DFT results

compound	system	theory	remark	energy above the polar orthorhombic phase (Pca2_1) [meV per formula unit]
ZrO2 in the monoclinic P21/c phase with cation-site fractions of 12.5% La and 6.25% Si and a compensating O-site vacancy fraction of 3.12%	unstressed, disorder represented by a single Zr26La4Si2O62 quasirandom cell	DFT-LDA	not checked against measurements; the polar phase is strongly distorted	11.4
antipolar Pbca ZrO2 co-doped with 6.25% Al and 6.25% Ga on the cation sublattice and charge-compensated by 3.12% vacancies on the O sublattice	unstressed, disorder represented by a single Zr28Al2Ga2O62 quasirandom cell	DFT-LDA	not checked against measurements; the polar phase is strongly distorted	17.9
6.25 cat% Al-doped t-HfO2 (P42/nmc) with charge-compensating vacancies on 1.56% of the oxygen sites and dopants filling, one after another, neighboring cation layers normal to the polar-phase b axis	fully relaxed Hf30Al2O63 supercell	DFT (PBEsol)	the same calculation in r2SCAN+rVV10 missed its lab check	17.8
12.5 cat.% La-doped ZrO2 in the m-phase (P21/c) with 3.12% of its O sites vacant for charge balance and the dopants progressively filling adjoining cation layers perpendicular to the b direction of the ferroelectric cell	fully relaxed Zr28La4O62 supercell	HSE06 on r²SCAN+rVV10 geometries	not checked against measurements	-28.2
m-HfO2 (space group P21/c) with uncompensated oxygen vacancies at 1.56% of oxygen sites	fully relaxed Hf32O63 supercell	HSE06 on r²SCAN+rVV10 geometries	not checked against measurements	-63.6
Sc-doped monoclinic ZrO2 (P21/c) with Sc on 12.5% of cation sites and charge-compensating vacancies on 3.12% of O sites	unstressed, disorder represented by a single Zr28Sc4O62 quasirandom cell	DFT (PBEsol)	not checked against measurements; the polar phase is strongly distorted	-44.3
tetragonal (P42/nmc) HfO2 co-doped with La on 6.25% and Y on 6.25% of the cation sites, with compensating vacancies on 3.12% of the O sites	unstressed, disorder represented by a single Hf28La2Y2O62 quasirandom cell	DFT-LDA	the same calculation in r2SCAN+rVV10 missed its lab check; the tetragonal cell is distorted, and is tetragonal only on average	-16.1
antipolar Pbca Hf0.5Zr0.5O2 co-doped with 12.5% La on the cation sublattice and 6.25% F on the anion sublattice	unstressed, disorder represented by a single Hf14Zr14La4O60F4 quasirandom cell	r²SCAN+rVV10	not checked against measurements	-5.2
Ti-doped orthorhombic Pbcn Hf0.5Zr0.5O2 with 6.25% of cation sites doped	unstressed, disorder represented by a single Hf15Zr15Ti2O64 quasirandom cell	DFT (PBEsol)	not checked against measurements	64.0
Sc/Nb co-doped orthorhombic Pbcn Hf0.5Zr0.5O2 with 12.5% Sc and 12.5% Nb on the cation sites	unstressed, disorder represented by a single Hf12Zr12Sc4Nb4O64 quasirandom cell	DFT (PBEsol)	not checked against measurements	56.2
ZrO2 in the tetragonal P42/nmc structure with Mg replacing 6.25% of the cations, charge-balanced by vacancies on 3.12% of the O sites	unstressed, disorder represented by a single Zr30Mg2O62 quasirandom cell	r2SCAN meta-GGA	the same calculation in r2SCAN+rVV10 missed its lab check	-9.1
monoclinic P21/c Hf0.5Zr0.5O2 doped with 18.8% Sn on the cation sites	unstressed, disorder represented by a single Hf13Zr13Sn6O64 quasirandom cell	r²SCAN+rVV10	not checked against measurements	-25.4
HfO2 in the monoclinic P21/c phase with cation-site fractions of 3.12% Gd and 3.12% Sc and a compensating O-site vacancy fraction of 1.56%	unstressed, disorder represented by a single Hf30GdScO63 quasirandom cell	HSE06 on r²SCAN+rVV10 geometries	not checked against measurements	-62.8
(Y, Nb) co-doped monoclinic Hf0.5Zr0.5O2 (P21/c) with 12.5% Y and 12.5% Nb on the cation sites	unstressed, disorder represented by a single Hf12Zr12Y4Nb4O64 quasirandom cell	DFT (PBEsol)	not checked against measurements	-38.7
Ca-doped monoclinic HfO2 (P21/c) with Ca on 9.38% of cation sites and charge-compensating vacancies on 4.69% of O sites	unstressed, disorder represented by a single Hf29Ca3O61 quasirandom cell	r2SCAN meta-GGA	not checked against measurements; the polar phase is strongly distorted; a more distorted form of the stress-free polar phase is lower	-21.7
ZrO2 + 3.12 at.% Gd + 3.12 at.% Ta (cation basis), orthorhombic Pbca, antipolar	unstressed, disorder represented by a single Zr30GdTaO64 quasirandom cell	DFT (PBEsol)	not checked against measurements	-11.8
ZrO2 + 3.12 at.% Sc + 3.12 at.% Nb (cation basis), orthorhombic Pbca, antipolar	unstressed, disorder represented by a single Zr30ScNbO64 quasirandom cell	DFT (PBEsol)	not checked against measurements	-11.0
ZrO2 in the monoclinic P21/c phase with cation-site fractions of 3.12% Gd and 3.12% Ga and a compensating O-site vacancy fraction of 1.56%	unstressed, disorder represented by a single Zr30GdGaO63 quasirandom cell	DFT (PBEsol)	not checked against measurements	-44.3
Ba-doped monoclinic ZrO2 (P21/c) with Ba on 6.25% of cation sites and charge-compensating vacancies on 3.12% of O sites	unstressed, disorder represented by a single Zr30Ba2O62 quasirandom cell	HSE06 on r²SCAN+rVV10 geometries	not checked against measurements	-32.5
antipolar Pbca ZrO2 co-doped with 12.5% Nb on the cation sublattice and 6.25% N on the anion sublattice	unstressed, disorder represented by a single Zr28Nb4O60N4 quasirandom cell	r²SCAN+rVV10	not checked against measurements	-4.3
6.25 cat% Y-doped t-HfO2 (P42/nmc) with charge-compensating vacancies on 1.56% of the oxygen sites and dopants filling, one after another, neighboring cation layers normal to the polar-phase b axis	fully relaxed Hf30Y2O63 supercell	DFT-LDA	the same calculation in r2SCAN+rVV10 missed its lab check; the tetragonal cell is distorted, and is tetragonal only on average	32.0
Ca:Hf0.5Zr0.5O2 in the antipolar Pbca phase, 3.12 cation% Ca, with compensating V_O on 1.56% of O sites	unstressed, disorder represented by a single Zr16Hf15CaO63 quasirandom cell	DFT-LDA	not checked against measurements	-13.4
Ti-doped antipolar orthorhombic Pbca Hf0.5Zr0.5O2 with 9.38% of the cation sites occupied by Ti	unstressed, disorder represented by a single Zr15Hf14Ti3O64 quasirandom cell	DFT-LDA	not checked against measurements	-12.5
non-polar orthorhombic (Pbcn) HfO2 with Zr on 25% of the cation sites	stress-free, one quasi-random Hf24Zr8O64 cell	DFT (PBEsol)	not checked against measurements	74.3